Computed values

| compound | symmetry | system | theory | remark | result |
|---|---|---|---|---|---|
| hydrogenated amorphous carbon (a-C:H) with 36% H (modelled as C96H54) | - | one NH3 molecule, at one cell's bottleneck, centred 1.77 Å from the nearest atom of the undisturbed glass, closest contact H to H 1.65 Å, at the transition state | r2SCAN+rVV10 | the glass is a bond-switching model; for the intact gas, which may also react with the glass | guest harm. vib. freq. (highest, glass fixed) 3630 cm-1; 2nd highest harmonic vibrational wavenumber of the guest in the rigid glass 3610 cm-1; harmonic vibrational frequency of the guest's 3rd highest mode with the glass atoms frozen 3490 cm-1; harmonic vibrational frequency of the guest's 4th highest mode with the glass atoms frozen 1670 cm-1; harmonic vibrational frequency of the guest's 5th highest mode with the glass atoms frozen 1650 cm-1; harmonic vibrational frequency of the guest's 6th highest mode with the glass atoms frozen 1140 cm-1 |
| Y3Os | Pnma | r2SCAN cell and atomic positions, with b > a > c | r²SCAN | - | v_F (Fermi-surface average) 2.56 ×10⁵ m/s |
| (31-40)-oriented 180° domain wall in BN with the wurtzite structure | - | array of kinks spaced 3.5 cells apart on an IDB*, wall moves as the kinks move, +4% equibiaxial strain in the (0001) plane | HSE06 on r2SCAN+rVV10 geometries | not checked against measurements; small changes of the gap are unreliable | theoretical E_gap (of a single domain, on the supercell's k-mesh) 6.8 eV; theoretical E_gap (with the walls, on the supercell's k-mesh) 6.7 eV; upward shift of the valence band top from its single-domain position 0.00 eV; CBM shift with respect to the single domain -0.08 eV |
| amorphous form of InGaZnO4 | - | Zn atom (with a share of the trapped electrons; neighbours O at 2.03, 2.04, 2.09 and 2.26 Å; nearest metal In at 2.64 Å; 1.91 Å from the defect) at an O vacancy (charge 0; the missing O was bonded to 1 In, 1 Ga and 2 Zn; nearest metals In at 1.7 Å, Zn at 1.9 Å, Zn at 2.1 Å, Ga at 2.6 Å and In at 3.3 Å) | r²SCAN | not checked against measurements; a learned potential made the glass; with the core hole its sign may differ | Zn 1s binding energy shift in the initial-state approximation, relative to the Zn mean in the pristine film 0.47 eV; initial-state ΔBE(Zn 1s) vs. the same atom without the defect 0.67 eV |
| Ir65Al35 with an amorphous structure | - | melt-quench model | r2SCAN on PBEsol geometries | a learned potential made the glass | density of states at the Fermi level 0.60 states/(eV atom) |
| α-quartz SiO2 | P3221 | Hf on Si's site next to a vacancy of O, net spin 0 μB at charge +2 and 1 μB at charge +1, in a metastable form at charge +2 | HISS + one-dimensional multiphonon theory with HSE06 coupling | one charge is never the lowest (negative U); one vibration describes it poorly; the repulsion is overstated; such values missed their lab check badly, and real capture can be far faster | direct multiphonon-emission cross section for valence-band hole capture at 300 K, q = +1 1.8e-24 cm² |
| an adlayer of TaCp on Si-terminated TaSi2(10-12) | - | 2.04 nm² cell | rev-vdW-DF2 | not checked against measurements | adlayer formation energy per adsorbate at 0.5/nm², with bulk Ta, gaseous CH4 and gaseous H2 as reference states 3.57 eV; adlayer formation energy per adsorbate at 1.0/nm², with bulk Ta, gaseous CH4 and gaseous H2 as reference states 3.58 eV; adlayer formation energy per adsorbate at 1.5/nm², with bulk Ta, gaseous CH4 and gaseous H2 as reference states 3.72 eV |
| fluorinated (-111) facet of m-ZrO2 carrying 18.0 F per square nanometre | - | reaction Zr(C2H5)* + 3 F* → Zr vacancy + ZrF3(C2H5)(g) at a top Zr atom (originally bonded to already come out onto the surface, 6.4 Å from its site, and has 6 F), restructured surface, 1.33 nm² supercell | r2SCAN+rVV10 | not checked against measurements; includes a rearrangement of the surface; the surface has many rebuilt forms, and lower ones may exist; the surface is metastable, as it has a lower form | etch product desorption energy 2.70 eV |
| bare Cu(111) | - | tetrakis(dimethylamido)zirconium adsorbed on a full inhibitor layer of acetylacetone (enol) (bound by Hacac → C5H7O2* + ½ H2; 2.7 per nm²), 1.48 nm² cell | transition-state theory on r2SCAN+rVV10 | not checked against measurements; with estimated vibrations | common logarithm of k_des in s⁻¹ for the molecularly adsorbed species leaving intact at 150 °C 11.9 |
| Pd16S7 | I-43m | cell and coordinates from the r²SCAN meta-GGA | HSE06 + Boltzmann transport with a constant mean free path | not checked against measurements | transverse orbital magnetoresistance Δρ/ρ at Bλ = 100 T nm (averaged over three axes) 2.6 %; transverse orbital magnetoresistance Δρ/ρ at Bλ = 1000 T nm (averaged over three axes) 67 %; orbital Δρ/ρ (B ∥ I, three-axis average, Bℓ = 100 T nm) 1.7 %; orbital Δρ/ρ (B ∥ I, three-axis average, Bℓ = 1000 T nm) 27 % |
| Al | Fm-3m | B step edge (close-packed, triangular microfacet) on the (111) face, no reconstruction, monolayer-high | RPBE on rescaled PBEsol geometries | the same calculation in r2SCAN+rVV10 missed its lab check | formation energy per unit step length extrapolated to the non-interacting step limit from terrace widths between 5.7 and 15.6 Å 77.0 meV/Å |
| amorphous gallium zinc oxide (Ga:Zn = 1:5 in atomic ratio) with interstitial fluorine | - | fluoride site in the -1 state, F bound to 3 Zn (2.01, 2.09, 2.14 Å), E_F at the CB edge, vs. ½F2 | r²SCAN | a learned potential made the glass; not checked against measurements; one site in one model | ΔE_f (charge -1) -3.32 eV |
| gaseous CuCp(C2Me2) | - | name: (2-butyne)(cyclopentadienyl)copper | ωB97M-V//ωB97X-D3(BJ) | not checked against measurements | ionization energy without geometry relaxation 7.03 eV; AIE 6.90 eV |
| Ta2N | P-3m1 | cell and coordinates from the r²SCAN meta-GGA | PBEsol + Boltzmann transport with a constant mean free path | the same calculation in r2SCAN missed its lab check | apparent carrier conc. n_Hall at 295 K (from magnitude of avg. R_H) 7.94 ×10²² cm⁻³; 295 K Hall mobility per nm of MFP 0.797 cm2/V·s |
| CH3N(a) → CH3(a) + N(a) on the Ru(10-15) facet | - | - | harmonic transition-state theory on rev-vdW-DF2 | this method missed its lab check on barriers | log10(k_f/s⁻¹) at 200 °C -0.3; log10(k_f/s⁻¹) at 300 °C 2.1; log10(k_f/s⁻¹) at 400 °C 3.8; log10 of the reverse rate constant in s⁻¹ at 300 °C, per site at unit coverages -3.0 |
| freestanding HfO2 membrane with (100) faces and 3 cation layers, derived from the polar oIII polymorph (Pca2_1) | - | bulk P ∥ c, clean slab | LDA on r2SCAN+rVV10 geometries | not checked against measurements | energy of the parent bulk crystal relative to the bulk monoclinic (P21/c) phase 48.6 meV per cation |
| (111) surface of iridium with 25% of its fcc hollows occupied by oxygen in a 2×2 superstructure | - | surface Ir atom (bonded to 9 Ir, and to O of the adsorbate; 1.2 Å below the adsorbate-free surface's top heavy atom; one of 2 alike) beside intact adsorbed SO2, coverage 0.98 × 10¹⁴ cm⁻² | RPBE ΔSCF on r2SCAN+rVV10 geometries | a bond of the surface opens | Ir 4f7/2 core-electron binding energy (CEBE) from E_F on a scale anchored to one measured line 60.62 eV; Ir 4f7/2 binding energy shift relative to the substrate peak -0.19 eV |
| hydrolytic Si–N scission by the acid H3O⁺(aq) in a SiF3-NHSiH3 cluster representing silicon nitride | - | plus 3 explicit H2O, etchant conc. 1 M, proceeding associatively | r2SCAN-D4/SMD//B3LYP-D4 | this method missed its lab check; no saddle was found, so a constrained structure stands in for it; probably too high, as the hydronium must stay beside the bond | Gibbs free energy change from the isolated reactants to transition state 3 (silicon–nitrogen bond scission) at 25 °C 21.9 kJ mol⁻¹ |
| HfO2:Fe (Pca2₁, 18.8% cation-site substitution, 4.69% of O sites vacant for charge balance) | - | 0 GPa, Hf26Fe6O61 quasirandom supercell, single configuration | r²SCAN | not checked against measurements | theoretical E_gap (counting any defect levels) 1.6 eV |
| diffusion of the Ge interstitial or interstitialcy along the Σ5 (310)[001] symmetric tilt grain boundary in diamond-cubic Si | - | defect charge state 0 | GGA-PBEsol | not checked against measurements | energy of segregation of the defect from the Si bulk (negative when exothermic) -1.19 eV |
| hydroxylated bixbyite In2O3(111), with 3.4 bridging OH per nm² | - | reaction O-ZnEt* + H2O → O-Zn(OH)* + C2H6 (co-reactant's ligand exchange; following O-H* + ZnEt2 → O-ZnEt* + C2H6; the grafted Zn is bonded to one O and one OH of the surface), 1.78 nm² cell | rev-vdW-DF2//r2SCAN+rVV10 | not checked against measurements | precursor-state adsorption energy before reaction (negative = bound) -0.92 eV; E_rxn (separated products vs. separated reactants) -0.20 eV; reaction energy ΔE, separated reactants → separated products, at the most favorable site found -0.60 eV; E(adsorbed products) − E(separated reactants), before desorption -0.50 eV; desorption energy of the gaseous product 0.30 eV |
| gaseous TaCl4(SMe2) | - | name: tetrachloro(dimethyl sulfide)tantalum | ωB97M-V//ωB97X-D3(BJ) | not checked against measurements | AIE 6.76 eV |
| Al3Lu | Pm-3m | - | PBEsol + defect scattering theory | not checked against measurements; this defect holds the excess only above a site fraction of about 6e-09 at 400 °C | residual resistivity per at.% excess Lu in the dilute limit, with Lu_Al antisite defects 18.6 micro-ohm cm |
| single Rh atom on freestanding 1T-TiS2 monolayer with two S vacancies at nearest sites on opposite faces | - | where the atom settles on the sheet | r2SCAN+rVV10 | the spin state depends on the k-mesh | Hirshfeld moment on Rh 0.00 μB; net magnetic moment (spin) 0 μB |